First-principles data

rhombohedral SrEu2V2O8 (R-3m) / HSE06 / computed smallest valence-to-conduction band separation at the same k-point 1.73 eV